First-principles data

With r2SCAN+rVV10, we obtain for Cu2Pd3Te4 (P4mm) a density of 8.18 g/cm³, an energy above competing phases of 96 meV/atom, a cohesive energy of 3.70 eV/atom and a states at Fermi level of 0.60 per eV per atom. With r2SCAN+U, we obtain for monoclinic NiCr3O6 (No. 7) a density of 5.38 g/cm³, an energy above competing phases of 29 meV/atom and a states at Fermi level of 0.21 per eV per atom. With r2SCAN+rVV10, we obtain for orthorhombic Sn2Sb2O5 (No. 36) a density of 6.76 g/cm³, an energy above competing phases of 61 meV/atom, a cohesive energy of 4.48 eV/atom and a states at Fermi level of 0.08 per eV per atom. Calculations on Cr4Pd (I4/m) with r2SCAN+rVV10 yield a density of 7.57 g/cm³, an energy above competing phases of 111 meV/atom, a cohesive energy of 3.83 eV/atom and a states at Fermi level of 0.50 per eV per atom. With r2SCAN meta-GGA, we obtain for trigonal W3Sn2 (No. 164) a density of 11.44 g/cm³, an energy above competing phases of 48 meV/atom, a cohesive energy of 6.04 eV/atom and a states at Fermi level of 0.28 per eV per atom. With r2SCAN+U, we obtain for Ba3LaMo3O12 (R3c) a density of 4.46 g/cm³ and an energy above competing phases of 185 meV/atom. Calculations on hexagonal VCr4Sb5 (No. 194) with r2SCAN meta-GGA yield a density of 6.89 g/cm³, an energy above competing phases of -5 meV/atom, a cohesive energy of 3.31 eV/atom and a states at Fermi level of 0.28 per eV per atom. Calculations on ErNi2ScO5 (P-1) with HSE06 hybrid DFT yield a density of 7.14 g/cm³.